Computed values

The carbon self-interstitial adjacent to a phosphorus-for-carbon substitution in 4H-CSi [P6_3mc, No. 186] (4H, q = +1, C site (4 × Si at 1.89 Å)) was studied in r²SCAN (remark: such values missed their lab check), where its C 1s E_B(defective) − E_B(pristine) in the initial-state picture for an atom 3.2 Å from the defect centre equals 0.46 eV, its C 1s E_B(defective) − E_B(pristine) in the initial-state picture for an atom 3.5 Å from the defect centre equals 0.44 eV, its C 1s E_B(defective) − E_B(pristine) in the initial-state picture for an atom 3.9 Å from the defect centre equals 0.69 eV, its C 1s E_B(defective) − E_B(pristine) in the initial-state picture for an atom 4.0 Å from the defect centre equals 0.51 eV and its C 1s E_B(defective) − E_B(pristine) in the initial-state picture for an atom 4.2 Å from the defect centre equals 0.70 eV.
Within r²SCAN, a substitutional oxygen atom in diamond (C) (charge state +2) (remark: such values missed their lab check) is found to have a C 1s ΔBE (initial state, defective minus perfect crystal, 4-atom average at 1.7 Å from the defect center) of 3.75 eV and a C 1s ΔBE (initial state, defective minus perfect crystal, 12-atom average at 2.5 Å from the defect center) of 1.82 eV.